A sheet of In2TeSe (Cm) (2 layers) was studied in HSE06@PBE, where its calculated band gap equals 1.47 eV.